1. Cu (Fm-3m), H migration by the interstitial mechanism, no tunneling, under 1 bar of H2, as if the solution stayed dilute and no compound formed: PBEsol + harmonic transition-state theory on rescaled r²SCAN geometries and vibrations (remark: the same calculation in r2SCAN missed its lab check on activation energies) log10 of the permeability in atoms/(m s) (100 °C) 9.7, log10 of the permeability in atoms/(m s) (400 °C) 14.1, log10 of the permeability in atoms/(m s) (800 °C) 16.1
2. cubic RuAl (Pm-3m), interstitial oxygen (O_i) diffusion, p(O2) = 1 bar, dilute-solution approximation, compound formation neglected: r²SCAN+rVV10 + harmonic transition-state theory on rescaled r²SCAN geometries and vibrations (remark: not checked against measurements; beyond the dilute limit, so only a formal value) log10 of the permeability in atoms/(m s) (100 °C) 8.4, log10 of the permeability in atoms/(m s) (400 °C) 12.7, log10 of the permeability in atoms/(m s) (800 °C) 14.8
3. orthorhombic IrSi (Pnma), interstitial hydrogen (H_i) diffusion, fastest diffusion direction [010], 1 bar H2, dilute limit assumed, tunneling and compound formation neglected: RPBE + harmonic transition-state theory on rescaled r²SCAN geometries and vibrations (remark: not checked against measurements) log10 of the permeability in atoms/(m s) (100 °C) 4.1, log10 of the permeability in atoms/(m s) (400 °C) 10.9, log10 of the permeability in atoms/(m s) (800 °C) 14.0